Simulation summary

| crystal | space group | theory | remark | Poisson's ratio (Hill average) | longitudinal speed of sound in a polycrystal [km/s] | transverse speed of sound in a polycrystal [km/s] | elastic Debye temperature [K] |
|---|---|---|---|---|---|---|---|
| Cs2F6InNa double perovskite | - | DFT (r2SCAN) | - | 0.271 | 3.767 | 2.110 | 269.1 |
| rock-salt YP | Fm-3m | DFT (PBEsol) | - | 0.225 | 6.197 | 3.692 | 434.3 |
| AlMn4W | F-43m | hybrid DFT (HSE06) | doubtful | 0.234 | 4.813 | 2.835 | 370.1 |
| Ir7Zr | Fm-3m | DFT (PBEsol) | - | 0.254 | 5.445 | 3.127 | 423.1 |